{"formula": "Ba2ThIrO6", "sg": "Fm-3m", "xc": "r²SCAN", "total magnetic moment per atom [Bohr magnetons per atom]": 0.1}